Relaxed structures from a DFT study of the reaction O-Zr(NEtMe)3* + OH → O-Zr(NEtMe)2(OH)* + NEtMe (ligand's substitution by a radical; following O-H* + Zr(NEtMe)4 → O-Zr(NEtMe)3* + HNEtMe; the grafted Zr is bonded to two O of the surface) on hydroxylated monoclinic ZrO2(-111), with 4.5 bridging OH per nm²

They can include metastable forms and reference structures, such as a clean host or a free molecule. Learned potentials proposed many of the starting structures, and made any amorphous part.

A slab (C9H36N3O79Zr37, net moment 1 μB), relaxed in r2SCAN+rVV10 with the first 45 atoms held:
164
Lattice="11.9703 0 0 -4.9808 11.1149 0 0 0 30" pbc="T T F"
H 0.136 2.003 6.001
H 6.455 5.707 6.001
H 0.808 9.414 6
H 7.439 2.711 6.131
H 1.79 6.416 6.131
H -3.862 10.115 6.135
O -0.314 2.757 6.399
O 6.005 6.461 6.4
O 0.357 10.167 6.4
O 7.946 3.331 6.665
O 2.297 7.037 6.664
O -3.355 10.739 6.665
O 10.665 0.424 7.316
O 5.014 4.129 7.315
O -0.636 7.834 7.316
O 4.149 0.677 7.63
O 8.146 0.699 7.563
Zr 9.684 2.355 7.648
O -1.501 4.382 7.631
O 2.496 4.404 7.561
Zr 4.033 6.059 7.648
O -3.155 8.109 7.562
O 4.819 8.087 7.63
Zr -1.617 9.764 7.648
Zr 3.741 2.632 8.046
Zr -1.91 6.337 8.046
Zr 4.411 10.042 8.046
Zr 6.226 0.108 8.101
Zr 0.575 3.813 8.1
Zr 6.894 7.518 8.101
O 1.751 2.014 8.175
O 8.07 5.719 8.178
O 2.42 9.424 8.178
Zr 0.501 0.4 8.405
Zr 6.821 4.106 8.405
Zr 1.17 7.811 8.405
O 5.89 2.14 8.743
O 0.24 5.845 8.743
O 6.559 9.55 8.743
O -0.659 2.231 9.026
O 5.661 5.936 9.027
O 0.01 9.641 9.027
O 8.57 3.07 9.241
O 2.919 6.775 9.241
O -2.731 10.48 9.241
O 3.793 2.983 9.995
O -1.841 6.727 9.989
O 4.453 10.434 9.983
O 6.681 0.2 10.326
O 1.045 3.887 10.321
O 7.345 7.599 10.313
O 0.253 0.321 10.546
O 6.567 4.019 10.545
O 0.91 7.721 10.545
Zr 5.572 2.023 10.84
Zr -0.084 5.73 10.853
Zr 6.191 9.464 10.879
O -1.401 4.181 10.993
O 4.907 7.869 11.034
O 4.249 0.462 11.071
Zr -0.276 2.331 11.167
Zr 8.627 3.572 11.245
Zr 6.04 6.045 11.153
Zr 2.965 7.246 11.249
Zr 0.404 9.752 11.159
Zr -2.678 10.943 11.284
O 9.744 1.759 11.403
O 4.074 5.418 11.387
O -1.545 9.133 11.433
Zr 8.475 0.155 11.625
Zr 2.775 3.852 11.59
Zr -2.872 7.566 11.563
O 1.799 1.833 11.922
O 8.106 5.607 11.872
O 2.45 9.279 11.872
O 7.313 2.003 12.122
O 1.642 5.688 12.122
O -3.998 9.388 12.069
O 4.569 2.909 12.441
O 5.192 10.347 12.439
O -1.089 6.586 12.468
O -0.186 2.894 13.162
O 6.067 6.432 13.175
O 0.436 10.193 13.209
O 8.954 3.724 13.374
O 3.3 7.327 13.383
O -2.323 10.98 13.553
O 8.052 0.031 13.745
O 2.441 3.744 13.695
O -3.143 7.491 13.692
Zr 1.484 1.766 14.047
Zr 7.812 5.502 14.011
Zr 2.205 9.161 13.997
O 0.261 0.144 14.211
Zr 7.797 2.12 14.277
Zr 2.109 5.765 14.332
O 0.919 7.577 14.35
Zr -3.722 9.428 14.292
Zr 4.587 3.278 14.372
O 6.595 3.902 14.386
Zr -1.04 6.932 14.418
O 6.324 8.822 14.463
O 9.808 1.606 14.564
Zr 5.192 10.696 14.572
Zr -1.355 3.558 14.747
O 5.841 1.497 14.813
O 0.165 5.187 14.843
O 4.175 5.203 14.793
Zr 4.931 7.245 14.753
Zr -0.537 11.068 14.779
O 3.321 1.757 15.087
O -2.346 5.476 15.105
O -1.455 8.999 15.128
O 3.91 9.106 15.145
O 6.736 6.435 15.747
O 0.228 2.437 15.756
O 1.161 9.992 15.752
O 8.712 3.094 16.033
O 3.019 6.8 16.046
H -0.181 1.628 16.138
H 7.222 7.212 16.072
H 1.751 10.595 16.216
H 8.256 3.841 16.437
H 2.612 7.609 16.374
O -3.786 9.073 16.399
O 5.812 10.979 16.529
H 6.443 10.291 16.779
H 1.793 0.546 17.138
Zr -2.018 8.979 17.101
H 6.019 1.559 17.189
H 8.433 5.913 17.348
H 0.648 8.289 17.311
N -1.18 10.972 17.306
H 2.953 1.823 17.405
H 0.891 6.549 17.357
H -1.142 5.073 17.474
N -1.117 7.163 17.619
C 2.718 0.791 17.668
C 0.314 7.367 17.806
C -1.524 5.868 18.132
H 0.662 10.335 18.078
C 5.632 1.365 18.191
C 4.918 0.018 18.253
C 8.948 5.739 18.293
H 6.715 8.086 18.371
H 4.962 2.185 18.457
H 8.687 4.736 18.638
H 2.511 0.744 18.747
H -4.542 10.431 18.702
H 6.469 1.377 18.892
H 0.592 7.416 18.871
H 8.572 6.457 19.025
H -1.033 5.708 19.106
N -2.951 9.23 19.254
H -0.445 10.996 19.28
C 6.654 8.547 19.356
H 5.652 8.958 19.483
C -4.303 9.693 19.471
H 6.822 7.786 20.119
H -1.256 8.495 20.233
C -2.24 8.907 20.457
H -4.389 10.167 20.456
H -2.803 8.176 21.054
H -2.129 9.802 21.085

A slab (C9H36N3O79Zr37, net moment 1 μB), relaxed in r2SCAN+rVV10 with the first 45 atoms held:
164
Lattice="11.9703 0 0 -4.9808 11.1149 0 0 0 30" pbc="T T F"
H 0.136 2.003 6.001
H 6.455 5.707 6.001
H 0.808 9.414 6
H 7.439 2.711 6.131
H 1.79 6.416 6.131
H -3.862 10.115 6.135
O -0.314 2.757 6.399
O 6.005 6.461 6.4
O 0.357 10.167 6.4
O 7.946 3.331 6.665
O 2.297 7.037 6.664
O -3.355 10.739 6.665
O 10.665 0.424 7.316
O 5.014 4.129 7.315
O -0.636 7.834 7.316
O 4.149 0.677 7.63
O 8.146 0.699 7.563
Zr 9.684 2.355 7.648
O -1.501 4.382 7.631
O 2.496 4.404 7.561
Zr 4.033 6.059 7.648
O -3.155 8.109 7.562
O 4.819 8.087 7.63
Zr -1.617 9.764 7.648
Zr 3.741 2.632 8.046
Zr -1.91 6.337 8.046
Zr 4.411 10.042 8.046
Zr 6.226 0.108 8.101
Zr 0.575 3.813 8.1
Zr 6.894 7.518 8.101
O 1.751 2.014 8.175
O 8.07 5.719 8.178
O 2.42 9.424 8.178
Zr 0.501 0.4 8.405
Zr 6.821 4.106 8.405
Zr 1.17 7.811 8.405
O 5.89 2.14 8.743
O 0.24 5.845 8.743
O 6.559 9.55 8.743
O -0.659 2.231 9.026
O 5.661 5.936 9.027
O 0.01 9.641 9.027
O 8.57 3.07 9.241
O 2.919 6.775 9.241
O -2.731 10.48 9.241
O 3.793 2.984 9.995
O -1.842 6.728 9.988
O 4.453 10.434 9.983
O 6.681 0.198 10.326
O 1.044 3.886 10.32
O 7.344 7.599 10.313
O 0.252 0.322 10.545
O 6.566 4.019 10.545
O 0.911 7.722 10.545
Zr 5.572 2.023 10.841
Zr -0.083 5.73 10.851
Zr 6.191 9.465 10.879
O -1.402 4.181 10.992
O 4.907 7.869 11.034
O 4.249 0.462 11.072
Zr -0.276 2.33 11.166
Zr 8.627 3.572 11.244
Zr 6.039 6.046 11.155
Zr 0.405 9.751 11.16
Zr 2.966 7.246 11.251
Zr -2.678 10.944 11.283
O 9.744 1.758 11.403
O 4.075 5.418 11.389
O -1.546 9.134 11.433
Zr 8.475 0.153 11.626
Zr 2.775 3.852 11.59
Zr -2.873 7.567 11.561
O 1.798 1.834 11.923
O 8.104 5.608 11.872
O 2.452 9.277 11.875
O 7.313 2.001 12.12
O 1.643 5.688 12.121
O -3.998 9.39 12.069
O 4.567 2.91 12.44
O 5.192 10.346 12.44
O -1.089 6.589 12.461
O -0.186 2.897 13.16
O 6.065 6.435 13.18
O 0.438 10.192 13.21
O 8.951 3.721 13.37
O 3.305 7.326 13.388
O -2.323 10.982 13.554
O 8.053 0.029 13.747
O 2.442 3.745 13.695
O -3.145 7.494 13.686
Zr 1.484 1.766 14.048
Zr 7.81 5.502 14.012
Zr 2.207 9.161 14.001
O 0.262 0.144 14.209
Zr 7.796 2.12 14.273
Zr 2.108 5.765 14.334
O 0.92 7.577 14.342
Zr -3.722 9.426 14.293
Zr 4.585 3.278 14.372
O 6.592 3.901 14.383
Zr -1.038 6.938 14.408
O 6.326 8.821 14.472
O 9.806 1.609 14.565
Zr 5.193 10.696 14.576
Zr -1.355 3.559 14.74
O 5.839 1.493 14.8
O 0.165 5.189 14.845
O 4.174 5.204 14.804
Zr 4.933 7.242 14.762
Zr -0.54 11.069 14.775
O 3.319 1.761 15.091
O -2.345 5.48 15.083
O -1.451 8.996 15.119
O 3.912 9.105 15.151
O 0.224 2.441 15.755
O 6.746 6.421 15.758
O 1.149 9.98 15.763
O 8.706 3.104 16.03
H -0.184 1.632 16.139
O 3.001 6.798 16.053
H 7.238 7.188 16.097
H 1.742 10.578 16.229
H 8.237 3.848 16.424
H 2.588 7.607 16.375
O -3.775 9.07 16.402
O 5.81 11 16.525
H 6.43 10.315 16.809
H 1.735 0.427 17.111
H 5.974 1.65 17.114
Zr -2.009 8.992 17.101
N -1.196 10.982 17.297
H 2.808 1.774 17.404
H -1.111 5.036 17.405
H 0.874 6.465 17.49
H 0.655 8.213 17.476
H 9.267 5.761 17.551
N -1.136 7.115 17.557
C 2.636 0.726 17.655
C -1.681 5.819 17.928
C 0.266 7.279 17.906
C 5.547 1.501 18.106
H 0.673 10.468 18.094
C 4.894 0.128 18.23
H 4.826 2.301 18.288
H 2.414 0.649 18.729
H 7.475 7.967 18.662
H 6.347 1.601 18.842
H 7 10.398 18.947
H 0.439 7.302 18.991
H 4.518 0.027 19.26
N -2.739 8.882 19.28
C -1.656 5.519 19.422
C 7.863 8.49 19.54
H 9.864 4.54 19.599
H -0.641 5.49 19.819
C 6.984 9.721 19.801
H -2.226 6.265 19.978
H 5.953 9.401 19.955
H -0.887 9.078 20.228
H 7.816 7.81 20.401
C -1.952 9.091 20.463
H 7.316 10.261 20.689
H -2.177 10.075 20.898
H -2.16 8.341 21.235

A slab (C9H36N3O79Zr37, net moment 1 μB), relaxed in r2SCAN+rVV10 with the first 45 atoms held:
164
Lattice="11.9703 0 0 -4.9808 11.1149 0 0 0 30" pbc="T T F"
H 0.136 2.003 6.001
H 6.455 5.707 6.001
H 0.808 9.414 6
H 7.439 2.711 6.131
H 1.79 6.416 6.131
H -3.862 10.115 6.135
O -0.314 2.757 6.399
O 6.005 6.461 6.4
O 0.357 10.167 6.4
O 7.946 3.331 6.665
O 2.297 7.037 6.664
O -3.355 10.739 6.665
O 10.665 0.424 7.316
O 5.014 4.129 7.315
O -0.636 7.834 7.316
O 4.149 0.677 7.63
O 8.146 0.699 7.563
Zr 9.684 2.355 7.648
O -1.501 4.382 7.631
O 2.496 4.404 7.561
Zr 4.033 6.059 7.648
O -3.155 8.109 7.562
O 4.819 8.087 7.63
Zr -1.617 9.764 7.648
Zr 3.741 2.632 8.046
Zr -1.91 6.337 8.046
Zr 4.411 10.042 8.046
Zr 6.226 0.108 8.101
Zr 0.575 3.813 8.1
Zr 6.894 7.518 8.101
O 1.751 2.014 8.175
O 8.07 5.719 8.178
O 2.42 9.424 8.178
Zr 0.501 0.4 8.405
Zr 6.821 4.106 8.405
Zr 1.17 7.811 8.405
O 5.89 2.14 8.743
O 0.24 5.845 8.743
O 6.559 9.55 8.743
O -0.659 2.231 9.026
O 5.661 5.936 9.027
O 0.01 9.641 9.027
O 8.57 3.07 9.241
O 2.919 6.775 9.241
O -2.731 10.48 9.241
O 3.792 2.981 9.994
O -1.843 6.728 9.988
O 4.453 10.434 9.983
O 6.68 0.197 10.326
O 1.044 3.885 10.32
O 7.344 7.6 10.313
O 0.253 0.321 10.545
O 6.566 4.019 10.545
O 0.911 7.722 10.545
Zr 5.572 2.022 10.84
Zr -0.084 5.731 10.851
Zr 6.192 9.465 10.88
O -1.401 4.181 10.992
O 4.907 7.869 11.033
O 4.249 0.461 11.08
Zr -0.276 2.329 11.164
Zr 8.627 3.572 11.243
Zr 6.039 6.047 11.154
Zr 0.405 9.751 11.165
Zr 2.965 7.247 11.251
Zr -2.678 10.94 11.284
O 9.745 1.758 11.402
O 4.074 5.419 11.388
O -1.548 9.134 11.43
Zr 8.476 0.152 11.626
Zr 2.775 3.852 11.588
Zr -2.874 7.568 11.562
O 1.799 1.829 11.926
O 8.104 5.609 11.872
O 2.452 9.278 11.876
O 7.313 1.999 12.118
O 1.642 5.689 12.119
O -3.999 9.39 12.074
O 4.569 2.915 12.436
O 5.193 10.345 12.441
O -1.088 6.593 12.46
O -0.184 2.897 13.157
O 6.065 6.439 13.18
O 0.433 10.173 13.217
O 8.948 3.719 13.367
O 3.306 7.327 13.388
O -2.322 10.97 13.565
O 8.053 0.027 13.747
O 2.44 3.746 13.69
O -3.142 7.499 13.689
Zr 1.482 1.765 14.048
Zr 7.808 5.501 14.01
Zr 2.203 9.16 14.004
O 0.264 0.142 14.218
Zr 7.795 2.118 14.27
Zr 2.109 5.764 14.33
O 0.922 7.572 14.344
Zr -3.722 9.422 14.303
Zr 4.585 3.278 14.367
O 6.592 3.9 14.384
Zr -1.039 6.941 14.407
O 6.329 8.822 14.483
O 9.806 1.609 14.556
Zr 5.192 10.696 14.576
Zr -1.356 3.559 14.732
O 5.836 1.489 14.786
O 0.165 5.189 14.848
O 4.174 5.204 14.8
Zr 4.931 7.242 14.764
Zr -0.544 11.067 14.79
O 3.318 1.767 15.081
O -2.344 5.478 15.071
O -1.439 8.982 15.16
O 3.913 9.104 15.152
O 0.22 2.444 15.753
O 6.745 6.416 15.758
O 1.154 9.978 15.772
O 8.705 3.1 16.027
H -0.19 1.637 16.139
O 3.004 6.796 16.053
H 7.235 7.18 16.107
H 1.755 10.57 16.236
H 8.231 3.842 16.421
H 2.593 7.606 16.376
O -3.771 9.053 16.421
O 5.791 11.019 16.527
H 6.384 10.329 16.847
H 1.697 0.385 17.007
H 5.918 1.767 17.062
Zr -2.024 8.991 17.139
N -1.215 11.015 17.23
H 0.761 6.302 17.284
H 2.706 1.76 17.372
H -1.257 4.991 17.381
H 9.153 5.788 17.5
H 0.668 8.056 17.481
C 2.573 0.699 17.583
N -1.183 7.064 17.552
C 0.241 7.104 17.825
C -1.801 5.793 17.9
C 5.444 1.632 18.034
H 0.661 10.604 18.075
C 4.847 0.235 18.175
H 4.683 2.405 18.156
H 2.327 0.579 18.65
H 7.152 7.995 18.706
H 6.201 1.786 18.806
H 7.053 9.752 18.834
H 0.476 6.985 18.891
H 4.452 0.145 19.197
C -1.828 5.473 19.39
C 7.177 8.832 19.405
N -2.301 8.977 19.429
H 9.69 4.491 19.533
H -0.218 9.031 19.705
H -0.827 5.441 19.823
H -2.423 6.206 19.936
H 6.323 8.737 20.078
C -3.512 8.852 20.212
C -1.137 8.93 20.278
H -3.442 7.956 20.848
H -1.095 7.986 20.84
H -3.53 9.699 20.919
H -1.168 9.741 21.019

A slab (C6H28N2O79Zr37), relaxed in r2SCAN+rVV10 with the first 45 atoms held:
152
Lattice="11.9703 0 0 -4.9808 11.1149 0 0 0 30" pbc="T T F"
H 0.136 2.003 6.001
H 6.455 5.707 6.001
H 0.808 9.414 6
H 7.439 2.711 6.131
H 1.79 6.416 6.131
H -3.862 10.115 6.135
O -0.314 2.757 6.399
O 6.005 6.461 6.4
O 0.357 10.167 6.4
O 7.946 3.331 6.665
O 2.297 7.037 6.664
O -3.355 10.739 6.665
O 10.665 0.424 7.316
O 5.014 4.129 7.315
O -0.636 7.834 7.316
O 4.149 0.677 7.63
O 8.146 0.699 7.563
Zr 9.684 2.355 7.648
O -1.501 4.382 7.631
O 2.496 4.404 7.561
Zr 4.033 6.059 7.648
O -3.155 8.109 7.562
O 4.819 8.087 7.63
Zr -1.617 9.764 7.648
Zr 3.741 2.632 8.046
Zr -1.91 6.337 8.046
Zr 4.411 10.042 8.046
Zr 6.226 0.108 8.101
Zr 0.575 3.813 8.1
Zr 6.894 7.518 8.101
O 1.751 2.014 8.175
O 8.07 5.719 8.178
O 2.42 9.424 8.178
Zr 0.501 0.4 8.405
Zr 6.821 4.106 8.405
Zr 1.17 7.811 8.405
O 5.89 2.14 8.743
O 0.24 5.845 8.743
O 6.559 9.55 8.743
O -0.659 2.231 9.026
O 5.661 5.936 9.027
O 0.01 9.641 9.027
O 8.57 3.07 9.241
O 2.919 6.775 9.241
O -2.731 10.48 9.241
O 3.789 2.991 9.992
O -1.851 6.727 9.992
O 4.464 10.421 9.978
O 6.672 0.2 10.31
O 1.035 3.886 10.332
O 7.358 7.594 10.315
O 0.251 0.316 10.543
O 6.566 4.024 10.544
O 0.911 7.726 10.546
Zr 5.557 2.03 10.841
Zr 6.236 9.435 10.841
Zr -0.102 5.746 10.872
O -1.401 4.168 11.019
O 4.922 7.878 11.035
O 4.243 0.462 11.07
Zr -0.279 2.331 11.163
Zr 6.043 6.044 11.167
Zr 2.97 7.257 11.248
Zr 0.398 9.747 11.173
Zr 8.621 3.565 11.252
Zr -2.682 10.94 11.288
O 9.733 1.743 11.39
O 4.081 5.426 11.393
O -1.547 9.137 11.449
Zr 8.427 0.172 11.563
Zr 2.772 3.861 11.588
Zr -2.851 7.556 11.603
O 1.785 1.836 11.923
O 8.109 5.59 11.898
O 2.464 9.288 11.855
O 7.295 2 12.104
O 1.656 5.701 12.107
O -4.002 9.39 12.091
O 4.559 2.916 12.439
O 5.23 10.38 12.401
O -1.105 6.58 12.469
O -0.239 2.773 13.196
O 6.068 6.441 13.187
O 0.466 10.222 13.203
O 8.969 3.643 13.382
O 3.341 7.367 13.383
O -2.374 11.016 13.544
O 8.095 0.045 13.667
O 2.427 3.75 13.685
O -3.142 7.476 13.728
Zr 7.823 5.487 14.03
Zr 2.204 9.173 13.997
Zr 1.496 1.756 14.051
O 0.914 7.589 14.21
Zr 7.799 2.092 14.303
Zr 2.09 5.788 14.306
Zr 4.592 3.292 14.371
O 6.597 3.89 14.351
Zr -3.657 9.421 14.38
Zr 5.225 10.654 14.354
O 0.262 0.145 14.513
Zr -1.041 6.968 14.493
O 6.339 8.829 14.475
O 5.854 1.502 14.814
O 9.827 1.522 14.767
Zr -1.364 3.531 14.774
O 0.178 5.183 14.826
O 4.163 5.22 14.806
Zr 4.943 7.251 14.767
Zr -0.558 11.067 14.805
O -1.476 9.074 15.049
O 3.323 1.782 15.084
O -2.337 5.415 15.081
O 3.959 9.194 15.155
O 6.739 6.403 15.746
O 1.167 9.966 15.729
O 0.382 2.622 15.777
O 8.669 3.113 16.045
O 2.939 6.845 16.012
H 0.889 3.31 16.221
H 7.246 7.127 16.154
H 1.735 10.514 16.278
H 8.208 3.871 16.423
H 2.46 7.587 16.399
O -3.71 8.999 16.419
O -0.889 7.188 16.722
H 1.799 0.473 16.944
H 6.045 1.616 17.209
H -0.941 6.372 17.223
Zr -1.956 8.922 17.183
N -1.146 10.977 17.166
H 2.859 1.734 17.534
C 2.664 0.66 17.584
H 0.674 10.377 18.021
C 4.901 0.038 18.175
C 5.577 1.405 18.171
H 4.865 2.205 18.381
H 2.378 0.412 18.618
H 6.347 1.442 18.945
H -4.14 9.267 18.965
H 0.587 8.446 19.201
N -2.145 8.617 19.239
H -0.509 10.969 19.172
H -0.011 6.788 19.288
C 0.087 7.72 19.847
C -3.461 8.962 19.766
H 8.047 8.11 20.285
C -1.263 8.228 20.321
H -3.402 9.791 20.489
H 0.742 7.53 20.698
H -1.747 7.448 20.932
H -1.114 9.082 21.003

A slab (C6H28N2O79Zr37), relaxed in r2SCAN+rVV10 with the first 45 atoms held:
152
Lattice="11.9703 0 0 -4.9808 11.1149 0 0 0 30" pbc="T T F"
H 0.136 2.003 6.001
H 6.455 5.707 6.001
H 0.808 9.414 6
H 7.439 2.711 6.131
H 1.79 6.416 6.131
H -3.862 10.115 6.135
O -0.314 2.757 6.399
O 6.005 6.461 6.4
O 0.357 10.167 6.4
O 7.946 3.331 6.665
O 2.297 7.037 6.664
O -3.355 10.739 6.665
O 10.665 0.424 7.316
O 5.014 4.129 7.315
O -0.636 7.834 7.316
O 4.149 0.677 7.63
O 8.146 0.699 7.563
Zr 9.684 2.355 7.648
O -1.501 4.382 7.631
O 2.496 4.404 7.561
Zr 4.033 6.059 7.648
O -3.155 8.109 7.562
O 4.819 8.087 7.63
Zr -1.617 9.764 7.648
Zr 3.741 2.632 8.046
Zr -1.91 6.337 8.046
Zr 4.411 10.042 8.046
Zr 6.226 0.108 8.101
Zr 0.575 3.813 8.1
Zr 6.894 7.518 8.101
O 1.751 2.014 8.175
O 8.07 5.719 8.178
O 2.42 9.424 8.178
Zr 0.501 0.4 8.405
Zr 6.821 4.106 8.405
Zr 1.17 7.811 8.405
O 5.89 2.14 8.743
O 0.24 5.845 8.743
O 6.559 9.55 8.743
O -0.659 2.231 9.026
O 5.661 5.936 9.027
O 0.01 9.641 9.027
O 8.57 3.07 9.241
O 2.919 6.775 9.241
O -2.731 10.48 9.241
O 3.79 2.992 9.993
O -1.851 6.726 9.992
O 4.464 10.421 9.978
O 6.672 0.2 10.31
O 1.036 3.886 10.331
O 7.359 7.594 10.315
O 0.251 0.316 10.543
O 6.566 4.024 10.543
O 0.91 7.726 10.546
Zr 5.557 2.031 10.841
Zr 6.236 9.435 10.84
Zr -0.102 5.746 10.872
O -1.401 4.168 11.019
O 4.922 7.878 11.035
O 4.243 0.462 11.068
Zr -0.279 2.331 11.164
Zr 6.044 6.044 11.167
Zr 2.97 7.256 11.247
Zr 0.398 9.747 11.172
Zr 8.621 3.565 11.252
Zr -2.682 10.941 11.287
O 9.733 1.743 11.391
O 4.081 5.425 11.393
O -1.547 9.137 11.449
Zr 8.427 0.173 11.563
Zr 2.772 3.861 11.588
Zr -2.851 7.556 11.603
O 1.785 1.837 11.921
O 8.109 5.589 11.897
O 2.463 9.288 11.855
O 7.296 2.001 12.105
O 1.657 5.7 12.107
O -4.002 9.391 12.09
O 4.559 2.914 12.44
O 5.228 10.379 12.4
O -1.106 6.58 12.471
O -0.238 2.775 13.196
O 6.068 6.439 13.188
O 0.466 10.226 13.203
O 8.97 3.646 13.383
O 3.344 7.366 13.382
O -2.373 11.018 13.542
O 8.095 0.045 13.666
O 2.428 3.748 13.686
O -3.146 7.474 13.728
Zr 1.497 1.757 14.05
Zr 7.825 5.487 14.03
Zr 2.206 9.173 13.995
O 0.915 7.588 14.203
Zr 7.799 2.094 14.303
Zr 2.091 5.787 14.306
Zr 4.592 3.29 14.373
O 6.596 3.89 14.35
Zr -3.659 9.424 14.372
Zr 5.223 10.655 14.353
O 0.259 0.147 14.502
Zr -1.038 6.968 14.496
O 6.337 8.829 14.472
O 5.853 1.503 14.818
O 9.826 1.523 14.768
Zr -1.363 3.532 14.776
O 0.18 5.183 14.828
O 4.164 5.218 14.807
Zr 4.943 7.251 14.765
Zr -0.555 11.066 14.805
O -1.481 9.071 15.037
O 3.323 1.777 15.089
O -2.335 5.418 15.085
O 3.958 9.194 15.155
O 6.739 6.403 15.748
O 1.165 9.961 15.723
O 0.383 2.619 15.777
O 8.671 3.115 16.045
O 2.937 6.845 16.01
H 0.891 3.3 16.229
H 7.243 7.128 16.155
H 1.728 10.492 16.294
H 8.212 3.874 16.424
H 2.457 7.588 16.394
O -3.719 9.03 16.416
O -0.859 7.208 16.726
H 1.851 0.577 16.991
H 6.221 1.374 17.221
H -0.891 6.404 17.249
Zr -1.968 8.931 17.171
N -1.134 10.963 17.187
C 2.726 0.701 17.632
H 2.983 1.764 17.608
H 0.615 10.176 18.053
C 5.739 1.206 18.186
C -0.056 11.031 18.197
H 5.106 2.072 18.389
H 2.43 0.443 18.66
H 6.509 1.173 18.959
H 7.701 8.754 19.125
N -2.195 8.454 19.183
H -0.504 10.905 19.192
H -0.223 7.839 19.413
C -3.496 8.445 19.832
C -1.147 7.873 20.004
H -1.398 6.824 20.245
H 8.213 7.439 20.197
H -3.545 9.127 20.69
H -0.614 9.656 21.119
C -0.865 8.611 21.311
H -0.028 8.148 21.836
H -1.728 8.588 21.978

A slab (C6H28N2O79Zr37), relaxed in r2SCAN+rVV10 with the first 45 atoms held:
152
Lattice="11.9703 0 0 -4.9808 11.1149 0 0 0 27.5" pbc="T T F"
H 0.136 2.003 6.001
H 6.455 5.707 6.001
H 0.808 9.414 6
H 7.439 2.711 6.131
H 1.79 6.416 6.131
H -3.862 10.115 6.135
O -0.314 2.757 6.399
O 6.005 6.461 6.4
O 0.357 10.167 6.4
O 7.946 3.331 6.665
O 2.297 7.037 6.664
O -3.355 10.739 6.665
O 10.665 0.424 7.316
O 5.014 4.129 7.315
O -0.636 7.834 7.316
O 4.149 0.677 7.63
O 8.146 0.699 7.563
Zr 9.684 2.355 7.648
O -1.501 4.382 7.631
O 2.496 4.404 7.561
Zr 4.033 6.059 7.648
O -3.155 8.109 7.562
O 4.819 8.087 7.63
Zr -1.617 9.764 7.647
Zr 3.741 2.632 8.046
Zr -1.91 6.337 8.046
Zr 4.411 10.042 8.046
Zr 6.226 0.108 8.101
Zr 0.575 3.813 8.1
Zr 6.894 7.518 8.101
O 1.751 2.014 8.175
O 8.07 5.719 8.178
O 2.42 9.424 8.178
Zr 0.501 0.4 8.405
Zr 6.821 4.106 8.405
Zr 1.17 7.811 8.405
O 5.89 2.14 8.743
O 0.24 5.845 8.743
O 6.559 9.55 8.743
O -0.659 2.231 9.026
O 5.661 5.936 9.027
O 0.01 9.641 9.027
O 8.57 3.07 9.241
O 2.919 6.775 9.241
O -2.731 10.48 9.241
O 3.79 2.991 9.993
O -1.851 6.726 9.992
O 4.463 10.421 9.978
O 6.672 0.2 10.31
O 1.036 3.886 10.331
O 7.358 7.594 10.315
O 0.251 0.316 10.543
O 6.565 4.023 10.543
O 0.91 7.726 10.546
Zr 5.557 2.031 10.842
Zr 6.235 9.435 10.84
Zr -0.101 5.746 10.872
O -1.401 4.168 11.019
O 4.922 7.878 11.035
O 4.243 0.462 11.067
Zr -0.279 2.331 11.164
Zr 6.043 6.043 11.167
Zr 2.97 7.256 11.248
Zr 0.397 9.747 11.173
Zr 8.621 3.565 11.253
Zr -2.681 10.942 11.287
O 9.733 1.743 11.391
O 4.081 5.425 11.393
O -1.547 9.137 11.449
Zr 8.427 0.173 11.563
Zr 2.772 3.86 11.589
Zr -2.85 7.555 11.602
O 1.785 1.837 11.921
O 8.109 5.589 11.897
O 2.462 9.288 11.855
O 7.295 2.001 12.106
O 1.657 5.699 12.107
O -4.002 9.391 12.089
O 4.559 2.913 12.441
O 5.227 10.38 12.399
O -1.105 6.579 12.47
O -0.238 2.775 13.197
O 6.068 6.437 13.188
O 0.466 10.228 13.203
O 8.97 3.646 13.384
O 3.344 7.366 13.382
O -2.374 11.019 13.54
O 8.094 0.045 13.666
O 2.428 3.748 13.686
O -3.146 7.473 13.726
Zr 7.824 5.488 14.031
Zr 2.206 9.173 13.995
Zr 1.496 1.756 14.05
O 0.916 7.589 14.201
Zr 7.798 2.094 14.305
Zr 2.092 5.787 14.306
Zr 4.592 3.289 14.374
O 6.596 3.89 14.353
Zr -3.66 9.423 14.366
Zr 5.222 10.655 14.352
O 0.259 0.146 14.502
Zr -1.038 6.967 14.494
O 6.335 8.828 14.465
O 5.853 1.503 14.823
O 9.825 1.523 14.768
Zr -1.363 3.532 14.776
O 0.18 5.183 14.826
O 4.164 5.218 14.808
Zr 4.943 7.251 14.766
Zr -0.556 11.065 14.805
O -1.482 9.07 15.032
O 3.323 1.776 15.09
O -2.335 5.419 15.087
O 3.957 9.195 15.155
O 6.741 6.408 15.749
O 1.165 9.961 15.723
O 0.382 2.619 15.777
O 8.672 3.116 16.046
O 2.937 6.845 16.01
H 7.245 7.139 16.147
H 0.891 3.299 16.231
H 1.727 10.494 16.293
H 8.214 3.874 16.426
H 2.456 7.588 16.394
O -3.725 9.019 16.408
O -0.852 7.209 16.724
H 1.847 0.575 16.994
H 6.199 1.368 17.246
H -0.888 6.406 17.248
Zr -1.973 8.925 17.163
N -1.141 10.956 17.19
C 2.723 0.696 17.636
H 2.981 1.759 17.611
H 0.606 10.156 18.045
C 5.727 1.183 18.213
C -0.066 11.006 18.205
H 5.095 2.044 18.439
H 2.426 0.439 18.663
H 7.677 6.61 18.893
H 6.505 1.136 18.977
N -2.226 8.445 19.168
H 7.757 9.073 19.189
H -0.514 10.862 19.199
H -0.214 7.991 19.549
C -3.549 8.436 19.783
C 7.794 7.047 19.888
C -1.192 7.922 20.035
H -1.345 6.866 20.301
H 6.807 7.102 20.352
H 8.405 6.371 20.488
H -3.493 8.892 20.784
H -1.13 8.486 20.978
